Pb4MgSe4Te [Imm2] (on the lattice of Hg4MgSe4Te) was studied in hybrid DFT (HSE06) (remark: doubtful), where its computed minimum direct energy gap equals 0.259 eV.

monoclinic GeClBr [No. 12] (at 1 GPa) was studied in hybrid DFT (HSE06), where its computed minimum direct energy gap equals 3.220 eV.